Relaxed structures from a DFT study of the P vacancy at the In core of the perfect 60° dislocation in InP (F-43m)

They can include metastable forms and reference structures, such as a clean host or a free molecule. Learned potentials proposed many of the starting structures, and made any amorphous part.

The defect in the dipole's cell (In288P287, charge +3, net moment 2 μB), relaxed in r2SCAN:
575
Lattice="19.6787 -20.5315 -0.9592 23.5939 20.5315 0.4259 0 0 16.707" pbc="T T T"
P 23.938 -3.836 -0.063
In 19.058 -2.963 -0.068
In 26.347 -2.977 -0.056
P 16.705 -3.856 0.04
P 21.712 -7.245 0.123
P 29.075 -7.199 0.136
In 24.117 -6.399 0.091
P 31.539 -3.591 0.082
P 21.504 -17.535 0.206
In 23.958 -16.654 0.195
P 24.129 -14.091 0.222
In 26.573 -13.261 0.23
P 26.635 -10.676 0.192
In 21.778 -9.806 0.2
In 29.066 -9.81 0.22
In 16.91 -6.403 0.207
In 31.496 -6.244 0.191
P 11.449 -0.67 0.216
In 16.82 -16.664 0.276
P 16.954 -14.114 0.341
In 19.347 -13.227 0.264
P 19.38 -10.671 0.262
In 14.631 -9.852 0.395
P 14.561 -7.322 0.392
In 12.06 -3.125 0.433
In 34.112 -2.872 0.405
P 12.247 -10.694 0.543
In 9.812 -6.634 0.646
P 42.071 -0.448 0.551
In 37.408 0.482 0.621
P 34.905 -0.382 0.699
P 7.398 -7.336 0.767
P 9.796 -4.138 0.804
P 38.01 2.978 0.792
In 5.314 -2.945 0.916
In 35.865 7.324 0.907
In 33.466 4.102 1.005
P 33.449 6.6 1.026
P 5.985 -0.449 1.116
In 8.479 0.411 1.104
In 1.273 0.471 1.085
P 31.134 3.167 1.117
In 31.01 10.677 1.116
P 9.198 2.894 1.19
In 28.675 7.334 1.17
P 28.62 9.86 1.208
In 11.782 3.625 1.295
P 11.771 6.26 1.27
P 26.327 6.409 1.303
In 14.192 7.216 1.326
P 14.205 9.829 1.26
P 21.486 9.817 1.343
In 16.636 10.697 1.314
In 23.887 10.685 1.307
P 23.935 13.246 1.344
P 16.702 13.297 1.307
In 26.33 14.136 1.297
In 26.475 3.863 1.357
P 19.128 6.402 1.386
In 21.538 7.254 1.373
In 19.156 14.12 1.35
P 19.349 16.691 1.404
P 26.509 16.692 1.39
In 21.822 17.558 1.424
P 14.937 -0.521 1.546
P 16.879 2.97 1.459
P 24.131 2.955 1.467
In 19.296 3.839 1.48
In 17.305 0.425 1.644
P 22.195 -0.454 1.711
P 29.348 -0.426 1.708
In 24.574 0.425 1.673
P 20.282 -3.839 2.038
In 22.668 -2.982 1.998
P 27.675 -3.808 2.064
In 15.514 -2.993 2.123
In 30.109 -2.901 2.122
In 31.407 0.87 2.149
P 25.368 -7.245 2.189
In 20.49 -6.391 2.204
In 27.788 -6.384 2.209
In 20.352 -16.651 2.302
P 20.52 -14.094 2.345
In 22.934 -13.226 2.31
P 22.987 -10.662 2.289
P 30.27 -10.726 2.32
In 25.407 -9.818 2.272
P 18.109 -7.261 2.293
P 32.718 -7.167 2.298
P 17.936 -17.567 2.352
In 15.814 -13.226 2.442
In 18.192 -9.811 2.353
In 35.179 -6.37 2.445
P 15.813 -10.689 2.473
In 13.367 -6.523 2.494
P 13.243 -3.997 2.482
P 35.355 -3.785 2.478
In 11.045 -9.911 2.649
In 37.873 -2.977 2.557
P 11.009 -7.401 2.716
P 38.516 -0.469 2.682
In 40.977 0.445 2.666
In 6.258 -6.47 2.873
In 8.715 -3.233 2.907
In 34.032 0.702 2.93
In 36.972 3.943 2.898
P 6.319 -3.928 2.988
P 34.586 3.17 3.044
P 37.02 6.464 2.975
In 32.261 7.38 3.134
P 9.425 -0.754 3.226
P 2.397 -0.423 3.183
In 4.872 0.474 3.208
P 5.459 2.994 3.245
In 29.93 4.057 3.193
P 32.216 9.891 3.19
In 7.967 3.797 3.273
P 8.097 6.376 3.284
P 29.874 6.559 3.261
In 10.557 7.191 3.34
In 12.996 10.742 3.331
In 27.447 10.694 3.318
P 13.146 2.916 3.432
P 15.464 6.394 3.431
In 25.135 7.267 3.401
P 17.855 9.841 3.411
P 25.067 9.818 3.391
In 20.281 10.686 3.426
P 27.461 13.238 3.373
P 20.339 13.257 3.442
In 22.762 14.121 3.436
In 13.69 0.417 3.543
P 27.666 3.002 3.458
In 15.599 3.823 3.518
P 22.751 6.392 3.464
In 17.89 7.262 3.461
P 22.968 16.683 3.51
In 25.395 17.589 3.488
P 20.543 2.974 3.587
In 22.931 3.838 3.552
In 28.068 0.486 3.745
P 25.756 -0.481 3.824
P 18.571 -0.444 3.771
In 20.958 0.434 3.777
P 11.46 -0.841 3.902
P 23.928 -3.849 4.112
In 19.068 -2.964 4.111
In 26.339 -2.996 4.114
P 16.721 -3.868 4.217
P 21.707 -7.251 4.298
P 29.081 -7.198 4.311
In 24.112 -6.408 4.265
P 31.568 -3.582 4.257
P 21.497 -17.534 4.389
In 23.951 -16.651 4.376
P 24.128 -14.089 4.399
In 26.572 -13.257 4.405
In 19.346 -13.231 4.44
P 19.376 -10.674 4.438
P 26.635 -10.674 4.368
In 21.775 -9.812 4.375
In 29.068 -9.809 4.395
In 16.911 -6.414 4.382
In 31.504 -6.236 4.363
In 16.819 -16.671 4.451
P 16.955 -14.12 4.517
In 14.627 -9.854 4.573
P 14.557 -7.323 4.576
In 12.032 -3.242 4.593
In 34.181 -2.893 4.584
P 12.245 -10.705 4.718
In 9.801 -6.648 4.822
P 42.067 -0.45 4.77
In 37.462 0.45 4.802
P 7.389 -7.35 4.945
P 35.014 -0.432 4.941
P 9.744 -4.15 4.98
P 38.019 2.962 4.964
In 5.33 -2.94 5.1
In 35.862 7.311 5.078
In 33.464 4.068 5.15
P 33.45 6.571 5.2
P 6.035 -0.444 5.292
In 1.26 0.472 5.278
P 31.11 3.181 5.26
In 31.009 10.662 5.299
In 8.553 0.399 5.354
P 9.214 2.897 5.366
P 11.772 6.276 5.447
In 28.683 7.315 5.386
P 14.206 9.83 5.432
P 28.62 9.845 5.4
In 11.793 3.654 5.501
P 26.328 6.407 5.492
In 14.196 7.221 5.505
In 21.533 7.258 5.545
P 21.481 9.822 5.513
In 16.638 10.693 5.499
In 23.883 10.69 5.482
P 16.703 13.283 5.499
P 23.934 13.252 5.516
In 19.152 14.112 5.54
In 26.329 14.144 5.47
P 16.877 2.969 5.635
In 26.49 3.864 5.558
P 19.125 6.402 5.557
P 19.357 16.68 5.611
P 26.518 16.7 5.563
In 21.82 17.556 5.611
P 14.914 -0.527 5.707
P 24.141 2.957 5.659
In 19.293 3.838 5.655
In 17.289 0.422 5.811
P 22.189 -0.454 5.909
P 29.319 -0.441 5.864
In 24.563 0.427 5.9
In 31.426 0.825 6.127
P 20.281 -3.841 6.219
P 27.666 -3.817 6.237
In 22.666 -2.984 6.175
In 15.504 -3.008 6.276
In 30.101 -2.912 6.269
In 25.404 -9.823 6.449
P 25.364 -7.251 6.365
In 20.489 -6.394 6.38
In 27.783 -6.392 6.378
P 17.92 -17.567 6.54
In 20.341 -16.654 6.485
P 20.516 -14.098 6.523
In 22.931 -13.229 6.488
P 22.984 -10.666 6.465
P 30.27 -10.726 6.498
In 18.19 -9.812 6.53
P 18.108 -7.262 6.473
P 32.719 -7.175 6.471
In 15.811 -13.231 6.614
P 15.813 -10.695 6.647
In 35.177 -6.371 6.63
In 13.36 -6.506 6.674
P 13.226 -3.975 6.674
P 35.345 -3.784 6.706
In 37.861 -2.974 6.75
In 11.043 -9.913 6.819
P 11.007 -7.402 6.889
P 38.47 -0.459 6.931
In 40.949 0.446 6.881
In 6.266 -6.453 7.047
In 8.747 -3.185 7.108
In 33.998 0.694 7.053
In 36.973 3.932 7.063
P 37.019 6.456 7.148
P 6.35 -3.911 7.169
P 34.587 3.154 7.205
In 32.275 7.351 7.316
P 2.411 -0.429 7.351
In 4.876 0.474 7.37
P 5.464 2.994 7.417
In 7.971 3.804 7.447
In 29.986 3.978 7.412
P 32.22 9.867 7.368
P 9.549 -0.747 7.455
P 8.097 6.381 7.457
P 29.899 6.497 7.462
In 10.558 7.194 7.522
In 12.998 10.737 7.504
In 27.441 10.714 7.489
P 27.465 13.256 7.546
P 13.151 2.865 7.6
P 15.461 6.38 7.606
P 22.743 6.397 7.639
In 17.887 7.246 7.638
In 25.125 7.272 7.58
P 17.859 9.822 7.587
P 25.064 9.824 7.565
In 20.281 10.676 7.605
P 20.345 13.245 7.622
In 22.765 14.114 7.613
In 13.613 0.31 7.712
P 27.695 2.986 7.654
In 15.581 3.804 7.693
In 22.926 3.843 7.732
P 22.973 16.675 7.689
In 25.395 17.585 7.661
P 20.538 2.976 7.765
P 18.551 -0.445 7.944
P 25.823 -0.463 8.025
In 20.936 0.434 7.958
In 28.165 0.48 7.968
P 23.926 -3.846 8.287
In 19.056 -2.965 8.286
In 26.333 -2.991 8.284
In 24.111 -6.407 8.439
P 16.703 -3.858 8.393
P 31.542 -3.613 8.417
P 26.632 -10.68 8.544
P 21.706 -7.251 8.475
P 29.073 -7.207 8.484
In 31.496 -6.258 8.53
P 21.506 -17.535 8.562
In 16.788 -16.673 8.632
In 23.959 -16.655 8.55
P 24.128 -14.092 8.575
In 26.572 -13.264 8.583
In 19.34 -13.233 8.616
P 19.375 -10.677 8.614
In 21.773 -9.812 8.551
In 29.064 -9.817 8.572
In 16.908 -6.405 8.559
P 11.449 -0.671 8.562
P 16.946 -14.121 8.694
In 14.628 -9.856 8.744
P 14.558 -7.325 8.744
In 12.06 -3.126 8.784
In 34.11 -2.847 8.764
P 12.243 -10.699 8.89
P 42.102 -0.462 8.942
In 9.812 -6.635 8.996
In 37.307 0.468 9.006
P 7.397 -7.336 9.115
P 9.795 -4.139 9.154
P 37.974 2.967 9.162
In 35.862 7.319 9.245
In 5.314 -2.942 9.267
P 34.716 -0.342 9.272
In 33.502 4.028 9.33
P 33.465 6.539 9.386
P 5.989 -0.448 9.467
In 8.481 0.412 9.455
In 1.293 0.468 9.454
P 9.198 2.894 9.541
P 31.196 3.057 9.493
In 28.671 7.336 9.537
In 31.01 10.676 9.461
In 11.782 3.622 9.646
P 11.77 6.256 9.62
P 14.205 9.818 9.605
P 28.618 9.862 9.562
In 26.327 14.139 9.648
In 26.494 3.861 9.735
P 19.123 6.401 9.738
P 26.325 6.407 9.662
In 14.191 7.208 9.676
In 21.532 7.255 9.725
P 21.482 9.817 9.692
In 16.641 10.667 9.673
In 23.882 10.688 9.66
P 23.934 13.247 9.694
P 16.718 13.256 9.663
In 19.163 14.102 9.719
P 26.51 16.694 9.738
P 16.875 2.969 9.812
P 24.141 2.96 9.831
In 19.29 3.838 9.834
P 19.363 16.67 9.79
In 21.83 17.548 9.791
P 14.933 -0.523 9.899
In 17.3 0.425 9.999
P 22.186 -0.453 10.079
P 29.54 -0.394 10.054
In 24.56 0.428 10.066
P 20.282 -3.838 10.392
P 27.649 -3.816 10.41
In 22.668 -2.981 10.352
In 30.066 -2.912 10.398
P 25.358 -7.25 10.54
In 27.776 -6.394 10.546
In 15.514 -2.994 10.476
P 22.982 -10.665 10.641
In 25.402 -9.823 10.623
P 18.109 -7.257 10.646
P 32.713 -7.193 10.643
In 20.491 -6.39 10.557
In 31.722 0.809 10.606
P 17.928 -17.562 10.703
In 20.349 -16.65 10.652
P 20.517 -14.094 10.698
In 22.932 -13.228 10.662
P 30.266 -10.737 10.673
In 18.193 -9.807 10.704
In 15.816 -13.216 10.789
P 15.813 -10.68 10.825
In 13.367 -6.522 10.846
In 35.184 -6.426 10.782
P 13.242 -3.996 10.834
P 35.359 -3.814 10.818
In 37.894 -2.975 10.933
In 11.045 -9.91 10.996
In 40.966 0.452 11.024
P 11.008 -7.4 11.067
P 38.48 -0.455 11.054
In 6.259 -6.467 11.221
P 6.32 -3.926 11.338
In 8.716 -3.234 11.259
In 36.938 3.983 11.253
P 37.016 6.496 11.326
P 34.574 3.128 11.429
P 2.419 -0.429 11.544
In 29.994 4.023 11.543
In 32.26 7.379 11.463
P 32.217 9.89 11.533
P 9.427 -0.755 11.578
In 4.887 0.472 11.566
P 5.463 2.993 11.599
In 7.97 3.794 11.627
P 8.095 6.372 11.637
P 29.884 6.533 11.603
In 10.556 7.182 11.692
P 25.064 9.821 11.741
In 12.997 10.717 11.678
In 27.443 10.703 11.666
P 27.461 13.244 11.723
In 34.598 0.575 11.843
P 13.143 2.913 11.785
P 27.718 2.973 11.805
P 15.46 6.391 11.785
P 22.746 6.395 11.816
In 17.889 7.249 11.819
In 25.128 7.27 11.752
P 17.859 9.825 11.773
In 20.284 10.67 11.783
P 20.352 13.238 11.801
In 22.772 14.11 11.794
In 25.408 17.585 11.844
In 13.688 0.415 11.897
P 20.538 2.976 11.941
In 15.595 3.82 11.872
In 22.925 3.841 11.905
P 22.987 16.67 11.868
P 18.564 -0.443 12.127
In 20.948 0.436 12.138
In 28.176 0.444 12.082
P 25.826 -0.464 12.174
P 11.459 -0.841 12.26
P 23.931 -3.842 12.466
In 19.07 -2.961 12.466
In 26.339 -2.987 12.471
In 24.115 -6.402 12.619
P 16.722 -3.864 12.571
P 31.425 -3.696 12.588
P 21.498 -17.534 12.737
In 23.953 -16.654 12.727
P 26.62 -10.687 12.721
In 21.78 -9.805 12.729
In 29.052 -9.841 12.748
P 21.71 -7.245 12.652
P 29.032 -7.235 12.663
In 16.914 -6.409 12.736
In 31.453 -6.35 12.711
In 16.841 -16.635 12.8
P 24.123 -14.093 12.752
In 26.566 -13.268 12.759
In 19.355 -13.217 12.793
P 19.38 -10.663 12.791
P 16.961 -14.092 12.87
In 14.634 -9.841 12.927
P 14.56 -7.312 12.93
In 33.957 -3.333 12.855
In 12.032 -3.243 12.947
P 12.25 -10.679 13.073
P 42.077 -0.457 13.107
In 37.353 0.582 13.088
In 9.802 -6.649 13.175
P 7.389 -7.345 13.294
P 9.744 -4.15 13.333
P 38.03 3.039 13.315
In 35.872 7.342 13.433
In 5.337 -2.942 13.456
In 33.479 4.143 13.492
P 33.454 6.632 13.549
In 1.27 0.472 13.627
P 31.157 3.194 13.628
In 31.007 10.667 13.641
P 6.044 -0.447 13.65
In 8.559 0.397 13.71
In 31.763 0.716 13.678
P 9.216 2.896 13.721
In 28.681 7.32 13.714
P 28.619 9.849 13.741
P 11.771 6.273 13.802
P 26.329 6.404 13.832
P 14.204 9.825 13.788
In 23.886 10.686 13.838
P 16.709 13.272 13.849
In 26.335 14.142 13.826
In 11.794 3.652 13.856
In 26.499 3.858 13.87
P 19.123 6.399 13.917
In 14.196 7.215 13.861
In 21.533 7.254 13.901
P 21.485 9.817 13.871
In 16.639 10.677 13.856
P 23.941 13.246 13.874
In 19.163 14.092 13.892
P 26.526 16.697 13.92
P 16.873 2.969 13.99
P 24.147 2.958 13.998
In 19.29 3.836 14.01
P 19.381 16.659 13.961
In 21.842 17.548 13.962
P 14.91 -0.526 14.062
P 29.536 -0.394 14.18
In 17.284 0.423 14.167
In 24.585 0.428 14.236
P 22.205 -0.449 14.254
In 22.673 -2.978 14.532
P 20.288 -3.836 14.574
P 27.666 -3.805 14.596
In 15.504 -3.006 14.631
P 25.364 -7.244 14.72
In 20.494 -6.388 14.735
In 27.782 -6.383 14.744
In 30.089 -2.891 14.656
In 20.349 -16.65 14.833
In 22.934 -13.226 14.843
P 22.985 -10.662 14.819
In 25.405 -9.819 14.805
P 18.112 -7.255 14.827
P 32.712 -7.175 14.831
P 17.927 -17.562 14.88
P 20.519 -14.093 14.876
P 30.269 -10.728 14.853
In 18.196 -9.805 14.886
In 15.818 -13.217 14.973
P 15.817 -10.682 15.003
In 13.361 -6.502 15.03
In 35.173 -6.365 14.961
P 13.226 -3.972 15.029
P 35.311 -3.713 14.982
In 37.875 -2.945 15.056
In 11.045 -9.907 15.179
P 11.008 -7.396 15.245
P 38.405 -0.419 15.168
In 40.925 0.458 15.179
In 6.269 -6.456 15.402
In 36.988 3.965 15.429
P 6.353 -3.913 15.526
In 8.749 -3.186 15.464
In 33.866 0.833 15.493
P 37.02 6.485 15.507
P 34.577 3.242 15.574
P 2.413 -0.431 15.703
In 4.878 0.473 15.725
In 29.968 3.982 15.734
In 32.252 7.381 15.66
P 32.215 9.893 15.718
P 9.551 -0.748 15.812
P 5.464 2.993 15.771
In 7.971 3.802 15.802
P 8.097 6.379 15.812
P 29.888 6.506 15.787
In 27.445 10.711 15.839
In 10.558 7.191 15.878
In 25.131 7.267 15.924
P 17.86 9.825 15.948
P 25.069 9.82 15.919
In 12.999 10.73 15.864
P 27.469 13.253 15.902
P 13.151 2.866 15.956
P 27.68 2.997 15.979
In 15.581 3.805 16.05
P 15.461 6.382 15.964
P 22.747 6.395 15.991
In 17.887 7.247 15.997
In 20.285 10.671 15.962
P 20.351 13.239 15.978
In 22.77 14.11 15.968
P 22.982 16.67 16.045
In 25.403 17.582 16.016
In 13.612 0.311 16.069
P 20.539 2.975 16.114
In 22.928 3.842 16.071
In 28.227 0.507 16.224
P 18.555 -0.444 16.294
P 25.872 -0.449 16.337
In 20.942 0.434 16.302
